Computed values

compound	symmetry	case	method	remark	result
Y3C	Immm, #71	calcium atom occupying an yttrium lattice site (Ca_Y) (site 1 of 2), site fraction 1/27	HSE06 hybrid DFT	-	N(E) within ~0.4 eV of EF 0.773 states/eV per atom
MnFeAu4Pd3	Cm, #8	-	r²SCAN+rVV10	-	N(E) within ~0.4 eV of EF 0.471 states/eV per atom; electron spin polarization in an energy window around EF -39.03 %; largest local magnetic moment (spin contribution) 4.288 Bohr magnetons; ΔH_mix relative to Mn2Au4Pd3 (C2/m) and Fe2Au4Pd3 (C2/m) -1.084 meV atom⁻¹
Y8Si5As	I-4, #82	neutral silicon vacancy (V_Si) (site 2 of 2), 28-atom simulation cell	GAM	-	N(E) within ~0.4 eV of EF 0.710 states/eV per atom
ScZrIrAg	F-43m, #216	neutral iridium vacancy (V_Ir), 32-atom simulation cell	mBEEF	doubtful: the cell isn't fully relaxed	N(E) within ~0.4 eV of EF 0.724 states/eV per atom
Hf2ZrNi2Si3	C2/m, #12	silver atom occupying a nickel lattice site (Ag_Ni) (site 1 of 2), site fraction 1/12	vdW-DF2	-	N(E) within ~0.4 eV of EF 0.506 states/eV per atom
ScPtZn	Cmcm	-	GGA-PBEsol	-	N(E) within ~0.4 eV of EF 0.490 states/eV per atom
Mg2Ni3B	R-3m, #166	neutral boron-on-nickel antisite defect (B_Ni), 24-atom simulation cell	r2SCAN meta-GGA	-	N(E) within ~0.4 eV of EF 0.390 states/eV per atom
Ba2Ag4InSn3	C222, #21	-	r²SCAN+SOC	-	N(E) within ~0.4 eV of EF 0.482 states/eV per atom
Ge2Si3C3	Pm, #6	boron atom occupying a germanium lattice site (B_Ge) (site 2 of 2), site fraction 1/8	r²SCAN+SOC	-	N(E) within ~0.4 eV of EF 0.090 states/eV per atom
Y8ON5	Cmmm	-	r2SCAN meta-GGA	-	N(E) within ~0.4 eV of EF 0.401 states/eV per atom; ΔH_mix relative to Y4N3 (I4/mmm) and Y4O3 (I4/mmm) -7.070 meV atom⁻¹
Zr5Sb3	P63/mcm, #193	-	r²SCAN+rVV10	-	N(E) within ~0.4 eV of EF 0.803 states/eV per atom
Ti4CuAl3	P4/mmm, #123	germanium atom occupying an aluminum lattice site (Ge_Al) (site 2 of 2), site fraction 1/12	BEEF-vdW	-	N(E) within ~0.4 eV of EF 0.903 states/eV per atom
Ti2PdCu2Zn2	R-3m	neutral Pd-on-Zn antisite, 28-atom cell	GGA-PBEsol	doubtful: the cell isn't fully relaxed	N(E) within ~0.4 eV of EF 0.642 states/eV per atom; electron spin polarization in an energy window around EF 0.80 %; total spin moment per cell 2.176 Bohr magnetons; largest local magnetic moment (spin contribution) 0.489 Bohr magnetons
MgNb2Ir2	P4/mbm, #127	tungsten atom occupying a niobium lattice site (W_Nb), site fraction 1/12	rev-vdW-DF2	-	N(E) within ~0.4 eV of EF 0.613 states/eV per atom
kotulskite (palladium monotelluride)	P63/mmc, #194	niobium atom occupying a palladium lattice site (Nb_Pd), site fraction 1/16	optPBE-vdW	-	N(E) within ~0.4 eV of EF 0.592 states/eV per atom
HfNi3	Pmmn, #59	-	HISS	-	N(E) within ~0.4 eV of EF 0.285 states/eV per atom